gaseous NbO(OMe)3, name: trimethoxooxoniobium by binary-encounter-Bethe (BEB) theory on G0W0 levels//ωB97X-D3(BJ) (remark: not checked against measurements) => electron-impact ionization rate coefficient (Maxwellian electrons, kT = 2 eV) 3.5e-16 m³/s, electron-impact ionization rate coefficient (Maxwellian electrons, kT = 3 eV) 3.2e-15 m³/s, electron-impact ionization rate coefficient (Maxwellian electrons, kT = 5 eV) 2.3e-14 m³/s, electron-impact ionization rate coefficient (Maxwellian electrons, kT = 10 eV) 1.3e-13 m³/s